Simulation summary

We ran r²SCAN on La<sub>2</sub>Pd<sub>2</sub>AsP (P-6m2) and found that its ε<sub>2</sub> at 0.5 eV excluding the intraband (Drude) term is 1.4, its ε<sub>2</sub> at 0.75 eV excluding the intraband (Drude) term is 1.5, its ε<sub>2</sub> at 1 eV excluding the intraband (Drude) term is 1.9, its ε<sub>2</sub> at 1.25 eV excluding the intraband (Drude) term is 4.4, its ε<sub>2</sub> at 1.5 eV excluding the intraband (Drude) term is 18 and its ε<sub>2</sub> at 2 eV excluding the intraband (Drude) term is 20.
When Nb<sub>9</sub>Ni<sub>4</sub>Ge (I4/mcm) is calculated with r²SCAN, the ε<sub>2</sub> at 0.5 eV excluding the intraband (Drude) term is 122, the ε<sub>2</sub> at 0.75 eV excluding the intraband (Drude) term is 98, the ε<sub>2</sub> at 1 eV excluding the intraband (Drude) term is 68, the ε<sub>2</sub> at 1.25 eV excluding the intraband (Drude) term is 54, the ε<sub>2</sub> at 1.5 eV excluding the intraband (Drude) term is 40 and the ε<sub>2</sub> at 2 eV excluding the intraband (Drude) term is 30.
We ran r²SCAN on Fe<sub>2</sub>CuGa (I4/mmm) and found that its ε<sub>2</sub> at 3 eV excluding the intraband (Drude) term is 11 and its ε<sub>2</sub> at 5 eV excluding the intraband (Drude) term is 9.8.
We ran r²SCAN on BaCa<sub>2</sub>LaPt (P4/mmm) and found that its ε<sub>2</sub> at 0.5 eV excluding the intraband (Drude) term is 49, its ε<sub>2</sub> at 0.75 eV excluding the intraband (Drude) term is 29, its ε<sub>2</sub> at 1 eV excluding the intraband (Drude) term is 25, its ε<sub>2</sub> at 1.25 eV excluding the intraband (Drude) term is 21, its ε<sub>2</sub> at 1.5 eV excluding the intraband (Drude) term is 14 and its ε<sub>2</sub> at 2 eV excluding the intraband (Drude) term is 13.
When ErCu2Si2 (I4/mmm) is calculated with r²SCAN, the ε<sub>2</sub> at 3 eV excluding the intraband (Drude) term is 15 and the ε<sub>2</sub> at 5 eV excluding the intraband (Drude) term is 9.8.
We ran r²SCAN on Ca<sub>4</sub>Au<sub>2</sub>Ge (R-3m) and found that its ε<sub>2</sub> at 3 eV excluding the intraband (Drude) term is 4.8 and its ε<sub>2</sub> at 5 eV excluding the intraband (Drude) term is 3.9.
When Ca<sub>2</sub>RhO<sub>3</sub> (Immm) is calculated with r²SCAN, the ε<sub>2</sub> at 0.5 eV excluding the intraband (Drude) term is 1.6, the ε<sub>2</sub> at 0.75 eV excluding the intraband (Drude) term is 6.5, the ε<sub>2</sub> at 1 eV excluding the intraband (Drude) term is 4.5, the ε<sub>2</sub> at 1.25 eV excluding the intraband (Drude) term is 1.7, the ε<sub>2</sub> at 1.5 eV excluding the intraband (Drude) term is 0.87 and the ε<sub>2</sub> at 2 eV excluding the intraband (Drude) term is 0.41.
When C14 WBe<sub>2</sub> (P6<sub>3</sub>/mmc) is calculated with r²SCAN, the ε<sub>2</sub> at 0.5 eV excluding the intraband (Drude) term is 45, the ε<sub>2</sub> at 0.75 eV excluding the intraband (Drude) term is 37, the ε<sub>2</sub> at 1 eV excluding the intraband (Drude) term is 29, the ε<sub>2</sub> at 1.25 eV excluding the intraband (Drude) term is 28, the ε<sub>2</sub> at 1.5 eV excluding the intraband (Drude) term is 34 and the ε<sub>2</sub> at 2 eV excluding the intraband (Drude) term is 28.
When Ba<sub>2</sub>Au<sub>3</sub>InAl<sub>4</sub> (P-4m2) is calculated with r²SCAN, the ε<sub>2</sub> at 0.5 eV excluding the intraband (Drude) term is 61, the ε<sub>2</sub> at 0.75 eV excluding the intraband (Drude) term is 34, the ε<sub>2</sub> at 1 eV excluding the intraband (Drude) term is 32, the ε<sub>2</sub> at 1.25 eV excluding the intraband (Drude) term is 22, the ε<sub>2</sub> at 1.5 eV excluding the intraband (Drude) term is 21 and the ε<sub>2</sub> at 2 eV excluding the intraband (Drude) term is 16.
We ran r²SCAN on Ba<sub>2</sub>Pd<sub>6</sub>AuSb (C2/m) and found that its ε<sub>2</sub> at 0.5 eV excluding the intraband (Drude) term is 39, its ε<sub>2</sub> at 0.75 eV excluding the intraband (Drude) term is 25, its ε<sub>2</sub> at 1 eV excluding the intraband (Drude) term is 23, its ε<sub>2</sub> at 1.25 eV excluding the intraband (Drude) term is 22, its ε<sub>2</sub> at 1.5 eV excluding the intraband (Drude) term is 22 and its ε<sub>2</sub> at 2 eV excluding the intraband (Drude) term is 19.
We ran r²SCAN on Y<sub>3</sub>Ag<sub>2</sub>Au (P4/mmm) and found that its ε<sub>2</sub> at 3 eV excluding the intraband (Drude) term is 5.3 and its ε<sub>2</sub> at 5 eV excluding the intraband (Drude) term is 5.8.
We ran r²SCAN on Ni<sub>3</sub>Cu (Cmmm) and found that its ε<sub>2</sub> at 3 eV excluding the intraband (Drude) term is 9.4 and its ε<sub>2</sub> at 5 eV excluding the intraband (Drude) term is 4.7.
We ran r²SCAN on Mg<sub>5</sub>Pt<sub>6</sub>In (Immm) and found that its ε<sub>2</sub> at 0.5 eV excluding the intraband (Drude) term is 28, its ε<sub>2</sub> at 0.75 eV excluding the intraband (Drude) term is 20, its ε<sub>2</sub> at 1 eV excluding the intraband (Drude) term is 21, its ε<sub>2</sub> at 1.25 eV excluding the intraband (Drude) term is 18, its ε<sub>2</sub> at 1.5 eV excluding the intraband (Drude) term is 17 and its ε<sub>2</sub> at 2 eV excluding the intraband (Drude) term is 15.
When NbMn<sub>2</sub>B<sub>4</sub> (Immm) is calculated with r²SCAN, the ε<sub>2</sub> at 3 eV excluding the intraband (Drude) term is 14 and the ε<sub>2</sub> at 5 eV excluding the intraband (Drude) term is 10.
We ran r²SCAN on Y<sub>2</sub>IrInC (P4/mmm) and found that its ε<sub>2</sub> at 3 eV excluding the intraband (Drude) term is 11 and its ε<sub>2</sub> at 5 eV excluding the intraband (Drude) term is 5.4.
When Pd<sub>8</sub>Si<sub>2</sub>Se (C2/m) is calculated with r²SCAN, the ε<sub>2</sub> at 3 eV excluding the intraband (Drude) term is 11 and the ε<sub>2</sub> at 5 eV excluding the intraband (Drude) term is 5.6.
When D022 VNi<sub>3</sub> is calculated with r²SCAN, the ε<sub>2</sub> at 0.5 eV excluding the intraband (Drude) term is 25, the ε<sub>2</sub> at 0.75 eV excluding the intraband (Drude) term is 35, the ε<sub>2</sub> at 1 eV excluding the intraband (Drude) term is 42, the ε<sub>2</sub> at 1.25 eV excluding the intraband (Drude) term is 36, the ε<sub>2</sub> at 1.5 eV excluding the intraband (Drude) term is 49 and the ε<sub>2</sub> at 2 eV excluding the intraband (Drude) term is 65.
When LaMg<sub>2</sub>Ni<sub>2</sub> (C2/m) is calculated with r²SCAN, the ε<sub>2</sub> at 0.5 eV excluding the intraband (Drude) term is 63, the ε<sub>2</sub> at 0.75 eV excluding the intraband (Drude) term is 45, the ε<sub>2</sub> at 1 eV excluding the intraband (Drude) term is 33, the ε<sub>2</sub> at 1.25 eV excluding the intraband (Drude) term is 27, the ε<sub>2</sub> at 1.5 eV excluding the intraband (Drude) term is 23 and the ε<sub>2</sub> at 2 eV excluding the intraband (Drude) term is 17.
We ran r2SCAN+rVV10 on SrLa<sub>2</sub>Te<sub>3</sub> (P-3m1) and found that its ε<sub>2</sub> at 3 eV excluding the intraband (Drude) term is 1.6 and its ε<sub>2</sub> at 5 eV excluding the intraband (Drude) term is 8.4.
When Ca<sub>8</sub>Al (I4/mmm) is calculated with r²SCAN, the ε<sub>2</sub> at 3 eV excluding the intraband (Drude) term is 3.1 and the ε<sub>2</sub> at 5 eV excluding the intraband (Drude) term is 2.2.
When Sc<sub>4</sub>Au<sub>2</sub>In<sub>5</sub> (P2/m) is calculated with r²SCAN, the ε<sub>2</sub> at 0.5 eV excluding the intraband (Drude) term is 83, the ε<sub>2</sub> at 0.75 eV excluding the intraband (Drude) term is 53, the ε<sub>2</sub> at 1 eV excluding the intraband (Drude) term is 38, the ε<sub>2</sub> at 1.25 eV excluding the intraband (Drude) term is 27, the ε<sub>2</sub> at 1.5 eV excluding the intraband (Drude) term is 21 and the ε<sub>2</sub> at 2 eV excluding the intraband (Drude) term is 17.
We ran r²SCAN on SrScPd<sub>2</sub>Al (I-4m2) and found that its ε<sub>2</sub> at 3 eV excluding the intraband (Drude) term is 9.5 and its ε<sub>2</sub> at 5 eV excluding the intraband (Drude) term is 6.1.
We ran r²SCAN on Mg<sub>3</sub>Ir<sub>2</sub>In<sub>2</sub> (R-3m) and found that its ε<sub>2</sub> at 0.5 eV excluding the intraband (Drude) term is 66, its ε<sub>2</sub> at 0.75 eV excluding the intraband (Drude) term is 33, its ε<sub>2</sub> at 1 eV excluding the intraband (Drude) term is 21, its ε<sub>2</sub> at 1.25 eV excluding the intraband (Drude) term is 14, its ε<sub>2</sub> at 1.5 eV excluding the intraband (Drude) term is 14 and its ε<sub>2</sub> at 2 eV excluding the intraband (Drude) term is 17.
We ran r²SCAN on Sc<sub>2</sub>Pt<sub>2</sub>Zn (Immm) and found that its ε<sub>2</sub> at 0.5 eV excluding the intraband (Drude) term is 29, its ε<sub>2</sub> at 0.75 eV excluding the intraband (Drude) term is 40, its ε<sub>2</sub> at 1 eV excluding the intraband (Drude) term is 31, its ε<sub>2</sub> at 1.25 eV excluding the intraband (Drude) term is 20, its ε<sub>2</sub> at 1.5 eV excluding the intraband (Drude) term is 20 and its ε<sub>2</sub> at 2 eV excluding the intraband (Drude) term is 13.